Simulation summary

[PBEsol ΔSCF on r2SCAN+rVV10 geometries] bare (1̄11) surface of monoclinic ZrO₂, C atom (bonded to 2 C and F) of intact adsorbed hexafluorobutadiene, adsorption density 0.75 nm⁻² (remark: not checked against measurements; at best metastable, as a reacted form is lower): carbon 1s core-level binding-energy shift relative to carbon bonded to 2 carbon and F in gaseous C₄F₆ = -1.93 eV